Simulation summary

[r²SCAN with HSE06 band edges] titanite-type CaGe2O5 [C2/c, no. 15], fluorine on the oxygen site (FO), 4e site (0, 0.07, 0.25): unpaired electrons (charge +1) = 0.00, unpaired electrons (charge 0) = 1, unpaired electrons (charge -1) = 0.00
[r²SCAN with HSE06 band edges] antiperovskite Na3OCl, oxygen vacancy (VO) (remark: further charges may be stable): transition level above valence band (+2/+1) = 1.84 eV, transition level below conduction band (+2/+1) = 1.74 eV, transition level above valence band (+1/0) = 2.78 eV, transition level below conduction band (+1/0) = 0.80 eV
[DFT (r2SCAN)] 3R-silver nickelate(01-12) surface, terminated by O over AgNi: outer atoms move out from slab middle (O) = -0.07 Å
[DFT (r2SCAN)] zircon erbium orthovanadate(110) surface, terminated by 2 O over ErV, from the bulk band edges (remark: 4f levels left out): electron affinity = 4.93 eV
[r²SCAN with HSE06 band edges] Mg2GeO4 [Imma], Sm atom occupying a Mg lattice site, Wyckoff site 4e at 0, 0.25, 0.64, growth conditions giving the lowest defect formation energy: formation energy with Fermi level at valence band top (charge +1) = -1.60 eV, formation energy with Fermi level at valence band top (charge -1) = 8.18 eV
[DFT (r2SCAN)] CuCo4GaS8(100) surface [F-43m, no. 216], terminated by a half-occupied layer of Cu over 2 S, from the bulk band edges: ionization potential = 5.66 eV
[hybrid DFT (HSE06)] β-silicon nitride [P6_3/m, no. 176], complex formed by germanium on the silicon site and hydrogen at an interstitial site (Ge_Si–H_i) (remark: some electrons of Ge_Si–H_i(-3) may be the host's own): binding energy (positive if they attract) (Ge_Si(-2) + H_i(-1) → Ge_Si–H_i(-3)) = -0.86 eV
[hybrid DFT (HSE06)] Ag3PdF7(110) surface [Cm, no. 8], terminated by Ag over F, from the bulk band edges: ionization potential = 8.10 eV
[hybrid DFT (HSE06)] Mg2CdSeS2 [Cmc21], Mg vacancy: transition level above valence band (+4/+2) = 0.16 eV, transition level below conduction band (+4/+2) = 3.28 eV, transition level above valence band (+2/0) = 1.24 eV, transition level below conduction band (+2/0) = 2.20 eV, transition level above valence band (0/-1) = 1.54 eV, transition level below conduction band (0/-1) = 1.90 eV
[r²SCAN with HSE06 band edges] yttrium trifluoride [P6_3/m, no. 176], fluorine vacancy (VF): unpaired electrons (charge +1) = 0.00, unpaired electrons (charge 0) = 1, unpaired electrons (charge -1) = 0.00
[r²SCAN+rVV10] HfSiSe0.5S0.5 [P4/nmm, no. 129], randomly mixed alloy: mixing energy = 9.5 meV/atom, interaction parameter = 0.115 eV per shared site, density = 8.41 g/cm³, volume above Vegard's law = 0.1 %
[r²SCAN with HSE06 band edges] SrMoN3 [P1, no. 1], carbon on the nitrogen site (CN), lattice site 1a (0.65 0.38 0.68), host decomposition products as atomic reservoirs: formation energy with Fermi level at valence band top (charge +3) = -1.05 eV
[hybrid DFT (HSE06)] Heusler Ru2TiSn, arsenic on the tin site (AsSn) (remark: further charges may be stable): transition level above valence band (+1/0) = 0.67 eV, transition level below conduction band (+1/0) = 0.00 eV
[DFT (r2SCAN)] ZrSn2 [Fddd, no. 70], isolated V solute atom (remark: it replaces Zr; with a chemical potential of -1.31 eV for the replaced atom): heat of solution from its element = 0.65 eV
[DFT (r2SCAN)] Mo2Ga2C [P6_3/mmc, no. 194], isolated Cu solute atom (remark: it replaces Ga; with a chemical potential of -0.18 eV for the replaced atom): heat of solution from its element = 1.20 eV
[r²SCAN+rVV10] sodium tetraiodoindate(10-3) surface [P2_1/c, no. 14], terminated by Na0.5I (out of NaInI4) over Na0.5InI3 (out of NaInI4) and NaInI4: surface energy = 0.16 J/m2